Calculated properties

## CH₄ (space group No. 217), under an applied pressure of 1 GPa
vdW-DF-C09 results
lowest optical-branch frequency at the BZ center (negative for an imaginary mode): 282.8 cm^-1

## Lu₃MgO (space group No. 221)
DFT (LDA) results
lowest optical-branch frequency at the BZ center (negative for an imaginary mode): 99.53 cm^-1

## C₃PbSi₃Sn (space group No. 6), -2% (001) biaxial strain
DFT-PBEsol results
lowest optical-branch frequency at the BZ center (negative for an imaginary mode): 67.29 cm^-1

## CO₃Sr (space group No. 160), ε = +2% along [1-100], all other strain components zero
PBEsol+D3(BJ) results
lowest optical-branch frequency at the BZ center (negative for an imaginary mode): 168.1 cm^-1